At the DD-PBE0 on HSE06 geometries level, the Ge$_\text{Zr}$–Ge$_\text{Zr}$ pair in monoclinic ZrO$_2$ (charge -1, spin 1/2, about C1 symmetry, nucleus: O with 1 Ge at 1.87 Å and 2 Zr at 2.09 to 2.11 Å, 1.87 Å from the atom with the most spin) (remark: this charge is never the stable one) shows a ¹⁷O A$_{iso}$ of -19.8 MHz, an anisotropic ¹⁷O hyperfine coupling constant b (A∥ = a + 2b) of -9.98 MHz, a quadrupolar coupling constant χ of oxygen-17 of -3.00 MHz and a N↑ − N↓ in the atom's Voronoi cell of 0.058 electrons.

At the DD-PBE0 on HSE06 geometries level, the C$_\text{O}$–Nb$_\text{Hf}$ pair in monoclinic HfO$_2$ (charge -2, spin 1/2, on the O site with 4 Hf at a mean 2.20 Å, about C1 symmetry, nucleus: O with 3 Hf at 2.12 to 2.14 Å and 1 Nb at 2.36 Å, 2.36 Å from the atom with the most spin) shows a ¹⁷O A$_{iso}$ of -6.71 MHz, an anisotropic ¹⁷O hyperfine coupling constant b (A∥ = a + 2b) of -2.11 MHz, a quadrupolar coupling constant χ of oxygen-17 of -0.67 MHz and a N↑ − N↓ in the atom's Voronoi cell of 0.018 electrons.

According to PBEsol on HSE06 geometries, the Ge$_\text{Y}$–V$_\text{Y}$ pair in bixbyite Y$_2$O$_3$ (charge -1, spin 1/2, on the Y site with 6 O at a mean 2.28 Å and the Y site with 6 O at a mean 2.28 Å, about C1 symmetry, nucleus: O with 4 Y at 2.20 to 2.33 Å, 2.89 Å from the atom with the most spin) (remark: this charge is never the stable one) has a ¹⁷O A$_{iso}$ of -6.15 MHz, an anisotropic ¹⁷O hyperfine coupling constant b (A∥ = a + 2b) of -8.29 MHz, a quadrupolar coupling constant χ of oxygen-17 of 0.89 MHz and a N↑ − N↓ in the atom's Voronoi cell of 0.051 electrons.

At the DD-PBE0 on HSE06 geometries level, vanadium (V, which isn't a vacancy) on Al's site in alpha-Al2O3 in R-3c (charge -1, spin 3/2, about C3 symmetry, nucleus: O with 3 Al at 1.81 to 1.96 Å and 1 V at 2.08 Å, 2.08 Å from the atom with the most spin, mean of 3 alike) shows a ¹⁷O A$_{iso}$ of 0.92 MHz, an anisotropic ¹⁷O hyperfine coupling constant b (A∥ = a + 2b) of 0.57 MHz, a quadrupolar coupling constant χ of oxygen-17 of 2.56 MHz and a N↑ − N↓ in the atom's Voronoi cell of 0.035 electrons.

According to DD-PBE0 on HSE06 geometries, the P$_\text{Si}$–Ti$_\text{Hf}$ pair in hafnon (HfSiO$_4$) (charge 0, spin 1/2, about C2v symmetry, nucleus: O with 1 Si at 1.63 Å, 1 Ti at 2.10 Å and 1 Hf at 2.25 Å, 2.1 Å from the atom with the most spin, mean of 2 alike) has a ¹⁷O A$_{iso}$ of 4.82 MHz, an anisotropic ¹⁷O hyperfine coupling constant b (A∥ = a + 2b) of -0.18 MHz, a quadrupolar coupling constant χ of oxygen-17 of -3.23 MHz and a N↑ − N↓ in the atom's Voronoi cell of -0.002 electrons.

According to r2SCAN on HSE06 geometries, Ta on Hf's site in HfZrO4 in Pc (polar orthorhombic phase, Hf and Zr in alternate (001) planes, charge 0, spin 1/2, about C1 symmetry, nucleus: O with 1 Ta at 2.04 Å, 1 Zr at 2.14 Å and 1 Hf at 2.15 Å, 2.04 Å from the atom with the most spin) (remark: in a test radical the isotropic part was over 25% off the all-electron value) has a ¹⁷O A$_{iso}$ of 0.01 MHz and an anisotropic ¹⁷O hyperfine coupling constant b (A∥ = a + 2b) of -3.21 MHz.